- Y3 Zr4 [P6_3/m]: r2SCAN meta-GGA ⟨q_Bader⟩(Y) 0.79 e, ⟨q_Bader⟩(Zr) -0.58 e
- AuPS4 [P-1]: r2SCAN+rVV10 ⟨q_Bader⟩(Au) 0.46 e, ⟨q_Bader⟩(P) 1.58 e, ⟨q_Bader⟩(S) -0.51 e
- Cs4 F12 Mg3 Sr1 [R-3m]: r2SCAN meta-GGA ⟨q_Bader⟩(Cs) 0.92 e, ⟨q_Bader⟩(Sr) 1.71 e, ⟨q_Bader⟩(Mg) 1.78 e, ⟨q_Bader⟩(F) -0.89 e
- CsRbNiI4 [P21/m]: r2SCAN+U+rVV10 ⟨q_Bader⟩(Cs) 0.84 e, ⟨q_Bader⟩(Rb) 0.83 e, ⟨q_Bader⟩(Ni) 0.74 e, ⟨q_Bader⟩(I) -0.60 e
- F4 H3 Na1 [R-3c]: r2SCAN meta-GGA ⟨q_Bader⟩(Na) 0.92 e, ⟨q_Bader⟩(H) 0.75 e, ⟨q_Bader⟩(F) -0.79 e
- Ag2 Al2 Ca1 [I4/mmm]: r2SCAN meta-GGA ⟨q_Bader⟩(Ca) 1.43 e, ⟨q_Bader⟩(Ag) -1.78 e, ⟨q_Bader⟩(Al) 1.06 e
- C14H12O4S8 [P-1]: r2SCAN+rVV10 ⟨q_Bader⟩(C) 0.15 e, ⟨q_Bader⟩(H) 0.06 e, ⟨q_Bader⟩(O) -1.11 e, ⟨q_Bader⟩(S) 0.20 e
- Ba1 Mg1 Rh1 Zn2 [P4/mmm]: r2SCAN meta-GGA ⟨q_Bader⟩(Ba) 1.19 e, ⟨q_Bader⟩(Mg) 1.22 e, ⟨q_Bader⟩(Rh) -2.09 e, ⟨q_Bader⟩(Zn) -0.16 e
- Rb2PtS2 [Immm]: r2SCAN+rVV10 ⟨q_Bader⟩(Rb) 0.79 e, ⟨q_Bader⟩(Pt) 0.07 e, ⟨q_Bader⟩(S) -0.82 e
- C2 Ga2 Nb1 V3 [P3m1]: r2SCAN meta-GGA ⟨q_Bader⟩(Nb) 1.17 e, ⟨q_Bader⟩(V) 1.24 e, ⟨q_Bader⟩(Ga) -0.64 e, ⟨q_Bader⟩(C) -1.80 e
- B6 Mn5 [Cmmm]: r2SCAN meta-GGA ⟨q_Bader⟩(Mn) 0.76 e, ⟨q_Bader⟩(B) -0.64 e
- Al1 Cr4 Si1 [P4/mmm]: r2SCAN meta-GGA ⟨q_Bader⟩(Cr) 0.00 e, ⟨q_Bader⟩(Al) 0.57 e, ⟨q_Bader⟩(Si) -0.58 e
- Al1 Ta3 [Pm-3n]: r2SCAN meta-GGA ⟨q_Bader⟩(Ta) -0.03 e, ⟨q_Bader⟩(Al) 0.08 e
- Hf1 N4 Ti4 [I4/m]: r2SCAN meta-GGA ⟨q_Bader⟩(Hf) 1.32 e, ⟨q_Bader⟩(Ti) 1.58 e, ⟨q_Bader⟩(N) -1.91 e
- As1 Co1 Te1 [P2_13]: r2SCAN meta-GGA ⟨q_Bader⟩(Co) 0.17 e, ⟨q_Bader⟩(As) -0.19 e, ⟨q_Bader⟩(Te) 0.02 e
- Ca1 Mg3 Sn2 [C2/m]: r2SCAN meta-GGA ⟨q_Bader⟩(Ca) 1.42 e, ⟨q_Bader⟩(Mg) 1.29 e, ⟨q_Bader⟩(Sn) -2.65 e
- Cd3 Lu1 [Cmcm]: r2SCAN meta-GGA ⟨q_Bader⟩(Lu) 1.47 e, ⟨q_Bader⟩(Cd) -0.49 e
- Ni15 O28 [P1]: r2SCAN+U ⟨q_Bader⟩(Ni) 1.52 e, ⟨q_Bader⟩(O) -0.81 e
- Cs2Au2ZrTe4 [C222]: r2SCAN+rVV10 ⟨q_Bader⟩(Cs) 0.77 e, ⟨q_Bader⟩(Au) -0.39 e, ⟨q_Bader⟩(Zr) 1.69 e, ⟨q_Bader⟩(Te) -0.61 e
- Mn2AgAu6 [C2/m]: r2SCAN meta-GGA ⟨q_Bader⟩(Mn) 1.02 e, ⟨q_Bader⟩(Ag) 0.07 e, ⟨q_Bader⟩(Au) -0.35 e
- Ba1 K4 O18 V6 [R3c]: r2SCAN meta-GGA ⟨q_Bader⟩(K) 0.89 e, ⟨q_Bader⟩(Ba) 1.68 e, ⟨q_Bader⟩(V) 2.25 e, ⟨q_Bader⟩(O) -1.04 e
- C22H32CuF2N4O6 [P-1]: r2SCAN+rVV10 ⟨q_Bader⟩(N) -1.13 e, ⟨q_Bader⟩(H) 0.17 e, ⟨q_Bader⟩(Cu) 1.07 e, ⟨q_Bader⟩(C) 0.32 e, ⟨q_Bader⟩(O) -1.26 e, ⟨q_Bader⟩(F) -0.69 e
- Zr2Ni12P7 [P-6]: r2SCAN meta-GGA ⟨q_Bader⟩(Zr) 1.71 e, ⟨q_Bader⟩(Ni) 0.10 e, ⟨q_Bader⟩(P) -0.66 e
- Sc2AuAl3 [Pmm2]: r2SCAN meta-GGA ⟨q_Bader⟩(Sc) 1.46 e, ⟨q_Bader⟩(Au) -2.49 e, ⟨q_Bader⟩(Al) -0.15 e